hexagonal close-packed Sn(11-20) surface (8.4 Å slab) was studied in HSE06 (remark: doubtful), where its DOS near E_F (about ±0.2 eV) equals 0.407 states/eV per atom.
ordered Cs0.5Rb1.5NaAs (#156) was studied in PBEsol, where its v_t (polycrystal) equals 1.565 km/s and its Debye temperature from elastic constants equals 156.6 K.
The (11-20) surface plane of rubidium thallium iodide (RbTlI2) (#160) (12.3 Å slab) was studied in TASK, where its E_vac − E_VBM equals 5.40 eV.
Within PBEsol, strontium gold nitride (Sr2AuN) (#11) is found to have a closest atom–atom distance of 2.542 Å.